Calculated properties

formula, space group, case, method, remark, result
Sc2HfIn, P4/mmm, "(110) surface, 9.2 Å film", mBEEF, doubtful: it includes the strain energy of another functional's geometry, surface energy γ 1.2 J/m²
AsTe2, "P-3m1, #164", "(11-20) facet, 14.5 Å thick", HISS, -, calculated energy gap 0.0 eV